Computed values

- Sc4B3C (R-3m), pair: B C: PET-MAD, in a cluster expansion on structures that the potential relaxed and DFT didn't (remark: or higher) critical temperature for disordering predicted by a machine-learned interatomic potential's cluster expansion 4000 K, T for full site disorder (MLIP-based CE) 4000 K
- Hf3IrAu2Al3 (P-62m), pair: Au Ir: PET-MAD, in a cluster expansion on structures that the potential relaxed and DFT didn't critical temperature for disordering predicted by a machine-learned interatomic potential's cluster expansion 2380 K, fraction of antisite defects at 1000 K (ML potential cluster expansion) 2.2 %, chemical ordering energy from a cluster expansion fitted to a machine-learning potential 47 meV/atom